compound & space group & method & result \\
\hline
Mo9 Ta2 Ti1 & Immm, orthorhombic & PBEsol & cell volume per atom 15.6 A^3/atom \\
Li9NO3 & Pm-3m & PBEsol & lowest zone-center optical phonon frequency (negative if imaginary) -161.7 cm^-1; mean clamped-ion dielectric constant 3.527; E_onset (α = 10 μm⁻¹) 3.909 eV; 589 nm reflectivity 10.76 %; n at 589 nm 1.976; imaginary part of the refractive index at 589 nm 0.000 \\
F6 Pb1 Pd1 & R-3m, rhombohedral & N12 & electron effective mass 0.75 m₀ \\
ordered In0.1Ga0.1Al0.8As0.4P0.6 & Pm, monoclinic & r2SCAN & computed lowest direct bandgap 1.714 eV \\